{"compound": "WC-type ZrSe", "method": "r2SCAN+rVV10", "D_calc [g/cc]": 7.09, "energy relative to the most stable decomposition products [meV/atom]": -154, "E_coh [eV atom⁻¹]": 5.93, "density of states at the Fermi energy [per eV per atom]": 0.08}
{"compound": "tetragonal Tl2SnTeSe4 (101) surface", "space_group": "I4/mcm", "method": "r2SCAN+rVV10", "remark": "perhaps lowered by a distortion", "specific surface energy [J m-2]": 0.44}
{"compound": "Ta4N5", "space_group": "I4/m", "method": "r2SCAN, for the best-conducting or the mean polarisation", "threshold energy for interband transitions to give ε″ = 1 (most conductive or averaged polarisation) [eV]": 0.80, "lowest plasmon resonance energy (max-conductivity or avg. polarization) [eV]": 3.04}
{"compound": "orthorhombic TiGeSi", "space_group": "Fdd2", "method": "r2SCAN meta-GGA", "modulus of elasticity in shear [GPa]": 107, "E [GPa]": 254}
{"compound": "monoclinic PbTi2O6", "space_group": "C2/m", "method": "r2SCANh", "average volume per atom [Å³/atom]": 11.9}
{"compound": "monoclinic Ca6AuGa", "space_group": "P2_1/m", "method": "r2SCAN meta-GGA", "calculated E_gap [eV]": 0.00}
{"compound": "hexagonal BaCu", "space_group": "P6_3/mmc", "system": "wavelength: 633, thickness: 10", "method": "r2SCAN+rVV10, from the optical spectrum", "intraband plasma energy ħω_p [eV]": 2.88}
{"compound": "monoclinic BiRuTe", "space_group": "P2_1/c", "method": "r2SCAN meta-GGA", "D_calc [g/cc]": 10.26, "energy relative to the most stable decomposition products [meV/atom]": -20, "E_coh [eV atom⁻¹]": 3.84}